Formula	Case	Functional	Remark	CTL (+4/+3) relative to the o-Hf<sub>0.5</sub>Zr<sub>0.5</sub>O<sub>2</sub> VBM [eV]	CTL (+3/+2) relative to the o-Hf<sub>0.5</sub>Zr<sub>0.5</sub>O<sub>2</sub> VBM [eV]
an O vacancy with added 2 H near the interface of orthorhombic Hf0.5Zr0.5O2(100) on amorphous SiO2	0.3 Å into the orthorhombic Hf0.5Zr0.5O2 from interface 1	TASK	one site in one model; a metastable level in HSE06; the passivant doesn't stay bonded at the defect; the same calculation in HSE06 missed its lab check	3.79	0.28